Calculations on ordered Ge₀.₅Si₀.₅O₂(110) surface (I4₁md) (4.3 Å thick film) with PBE+D3 (remark: doubtful: it includes the strain energy of another functional's geometry) yield a specific surface energy of 1.07 J/m2.
Calculations on MgPbSSe(112̄0) surface (R3m) (6.1 Å thick film) with PET-MAD-S 1.6 (machine-learned potential) yield a specific surface energy of 0.63 J/m2.